Simulation summary

Crystal	Space group	Case	Functional	Remark	Result	experimental value
tetragonal Co2 O1 S1	P$\bar{4}$m2, no. 115	non-spin-polarized	PW91	-	DOS near E$_F$ (about ±0.4 eV) 1.237 states/eV per atom	-
hexagonal Co6 Ge6 Hf1	P6/mmm, no. 191	ε_[11$\bar{2}$0] = -1%, uniaxial	PBEsol	-	DOS near E$_F$ (about ±0.4 eV) 0.697 states/eV per atom; ΔE vs. the undeformed cell 1.163 meV/atom; uniaxial stress (tension positive) -2.897 GPa	-
orthorhombic Bi1 Pd1	Cmc2$_1$, no. 36	ε_[100] = +1.5%, uniaxial	RPBE	-	DOS near E$_F$ (about ±0.4 eV) 0.470 states/eV per atom	-
orthorhombic C1 N1 Ta2	Pmmm, no. 47	Pmmm ordering	PBEsol	-	DOS near E$_F$ (about ±0.4 eV) 0.366 states/eV per atom	-
rhombohedral N6 Nb5 Ta1	R32, no. 155	at p = 3 GPa	BLYP	-	DOS near E$_F$ (about ±0.4 eV) 0.126 states/eV per atom	-
monoclinic O4 Ti1 V1	Pc, no. 7	+3% (010) biaxial strain, out-of-plane dimension fixed	PW91	-	DOS near E$_F$ (about ±0.4 eV) 0.311 states/eV per atom; maximum spin magnetic moment on a single atom 0.965 Bohr magnetons	-
orthorhombic Si8 Ti2 V1 W1	C222, no. 21	under biaxial strain of -1% in the (001) plane	PBE	-	DOS near E$_F$ (about ±0.4 eV) 0.365 states/eV per atom; ΔE vs. the undeformed cell 3.696 meV/atom; average in-plane stress (σ$_{xx}$ + σ$_{yy}$)/2 (tensile > 0) -4.208 GPa	-
monoclinic Na2 O3 Ru1	C2/m, no. 12	-	LDA	-	DOS near E$_F$ (about ±0.4 eV) 0.607 states/eV per atom; spin polarization near E$_F$ 0.07 %; maximum spin magnetic moment on a single atom 0.723 Bohr magnetons	-
monoclinic C3 Hf1 Ta2	C2/m, no. 12	ε_[010] = +3%, uniaxial	PBEsol	-	DOS near E$_F$ (about ±0.4 eV) 0.287 states/eV per atom	-
trigonal Hf4 Se9 Te1 Zr1	P3m1, no. 156	-	PBE+rVV10L	-	DOS near E$_F$ (about ±0.4 eV) 0.141 states/eV per atom	-
monoclinic Se8 Sn3 Ti1	P2/m, no. 10	-	PBE+D3(BJ)	-	DOS near E$_F$ (about ±0.4 eV) 0.372 states/eV per atom	-
tetragonal Cd3 Cu1 O6 Sn2	P4mm, no. 99	-	rVV10	-	DOS near E$_F$ (about ±0.4 eV) 0.211 states/eV per atom	-
orthorhombic Fe1 Ni1 Pt2	Cmmm, no. 65	under biaxial strain of +1% in the (001) plane	PBEsol	-	DOS near E$_F$ (about ±0.4 eV) 1.192 states/eV per atom; maximum spin magnetic moment on a single atom 2.961 Bohr magnetons; ΔE vs. the undeformed cell 3.385 meV/atom; average in-plane stress (σ$_{xx}$ + σ$_{yy}$)/2 (tensile > 0) 4.199 GPa	-
monoclinic Bi5 Pd3 Rh3 Sb1	Cm, no. 8	ε_[010] = +2.4%, uniaxial	LDA	-	DOS near E$_F$ (about ±0.4 eV) 0.594 states/eV per atom	-
Ir3CuAl12	Pmm2	at 10 GPa	r2SCAN+rVV10	-	DOS near E$_F$ (about ±0.4 eV) 0.216 states/eV per atom	-
trigonal Ni7 Ru1 Si4	P$\bar{3}$m1, no. 164	-	PBE	doubtful: the average over energy may be far from the value at the Fermi level itself, and can even change the other way	DOS near E$_F$ (about ±0.4 eV) 0.547 states/eV per atom	-
orthorhombic Ag12 Sb1 Sn3	Pmm2, no. 25	-	r2SCAN	-	DOS near E$_F$ (about ±0.4 eV) 0.250 states/eV per atom	-
Au2Nb3S6Te	P-62m	-	LDA	-	DOS near E$_F$ (about ±0.4 eV) 0.371 states/eV per atom	-
orthorhombic Co8 Cu1 Nb1 Ti2	Pmm2, no. 25	under biaxial strain of -2% in the (001) plane	LDA	-	DOS near E$_F$ (about ±0.4 eV) 1.328 states/eV per atom	-
monoclinic Nb1 O8 Ta1 V2	C2/m, no. 12	-	PBE	-	DOS near E$_F$ (about ±0.4 eV) 0.517 states/eV per atom; spin polarization near E$_F$ 87.51 %; maximum spin magnetic moment on a single atom 1.678 Bohr magnetons	-
monoclinic S1 Se3 Ta2	Pm, no. 6	-	LDA	doubtful: the average over energy may be far from the value at the Fermi level itself, and can even change the other way	DOS near E$_F$ (about ±0.4 eV) 0.624 states/eV per atom	-
trigonal Mo4 S5 Se1 Te2	P3m1, no. 156	at p = 4 GPa	rev-vdW-DF2	doubtful	DOS near E$_F$ (about ±0.4 eV) 0.116 states/eV per atom	-
defect pyrochlore CsW$_2$O$_6$	-	-	optB86b-vdW	-	DOS near E$_F$ (about ±0.4 eV) 0.506 states/eV per atom	-
orthorhombic Nb1 O8 Ru2 Ti1	Cmmm, no. 65	-	r2SCAN	-	DOS near E$_F$ (about ±0.4 eV) 0.356 states/eV per atom; spin polarization near E$_F$ -68.82 %; maximum spin magnetic moment on a single atom 0.893 Bohr magnetons	-
trigonal Cu1 Mg1 O2	P3m1, no. 156	ordered P3m1 structure with 38% unlike-atom pairs	LDA	-	DOS near E$_F$ (about ±0.4 eV) 0.538 states/eV per atom; maximum spin magnetic moment on a single atom 0.039 Bohr magnetons	-
MgNi2O4	Fd-3m	-	r2SCAN+rVV10	-	DOS near E$_F$ (about ±0.4 eV) 0.444 states/eV per atom; spin polarization near E$_F$ 99.94 %; maximum spin magnetic moment on a single atom 0.977 Bohr magnetons	-
tetragonal Al7 Ni1 Pt2 Ru4	P4mm, no. 99	ε_[110] = -1.6%, uniaxial	r2SCAN	-	DOS near E$_F$ (about ±0.4 eV) 0.416 states/eV per atom; ΔE vs. the undeformed cell 3.367 meV/atom; uniaxial stress (tension positive) -5.073 GPa	-
tetragonal Cd1 Cu2 Ge3 O6	P4mm, no. 99	-	r2SCAN	-	DOS near E$_F$ (about ±0.4 eV) 0.185 states/eV per atom	-
MoVS4	P-3m1	-1% uniaxial strain along [1-100]	LAK	-	DOS near E$_F$ (about ±0.4 eV) 0.130 states/eV per atom; spin polarization near E$_F$ -34.67 %; maximum spin magnetic moment on a single atom 0.973 Bohr magnetons	-
O3-NaTiO$_2$	-	-	LDA	-	DOS near E$_F$ (about ±0.4 eV) 0.467 states/eV per atom	-
Co2SiO4	Fd-3m	+1% biaxial strain in the (001) plane	BLYP	-	DOS near E$_F$ (about ±0.4 eV) 0.593 states/eV per atom; spin polarization near E$_F$ -99.43 %; maximum spin magnetic moment on a single atom 2.535 Bohr magnetons	unstrained Co2SiO4 (olivine, Pnma): ordered moment = 3.3 μB (for Co, neutron diffraction)
orthorhombic S4 Sn1 W1	Pmma, no. 51	ε_[010] = -0.5%, uniaxial	LDA	doubtful	DOS near E$_F$ (about ±0.4 eV) 0.336 states/eV per atom	-